{"compound": "Hf2ZrCoCu2Al3", "space_group": "Amm2", "method": "r2SCAN", "modulus of elasticity in shear [GPa]": 76.1, "elastic modulus [GPa]": 194, "lateral contraction ratio ν": 0.28, "mass per unit volume [g/cm3]": 8.28, "bulk modulus B [GPa]": 144, "universal anisotropy": 0.69}
{"compound": "Y3Ag2Ga9", "space_group": "Immm", "method": "r2SCAN", "reflectivity at 450 nm [%]": 59, "reflectivity at 550 nm [%]": 61, "reflectivity at 633 nm [%]": 58, "reflectivity at 650 nm [%]": 58}
{"compound": "Ti2AlC MAX phase", "method": "r2SCAN", "Bader partial charge averaged over Ti sites [e]": 1.45, "Bader partial charge averaged over Al sites [e]": -0.83, "Bader partial charge averaged over C sites [e]": -2.07}
{"compound": "Tl3CaCu2F9 (thallium calcium copper fluoride)", "space_group": "P-3m1", "method": "r2SCAN", "mean atomic volume [Å³ per atom]": 14.8}